Computed values

| Formula | Space group | Theory | Result |
|---|---|---|---|
| niobium monotelluride | P6_3/mmc, hexagonal | HSE06 | mean atomic volume 21.0 Å^3/atom |
| Cs3AuI2 | I4/mmm, tetragonal | HISS+SOC | θD from elastic constants 88.30 K |
| La3BiO3 | C2/m, monoclinic | HSE06 | theoretical band gap 1.07 eV |
| SnWS4 | P1, triclinic | HSE06 | theoretical band gap 0.00 eV |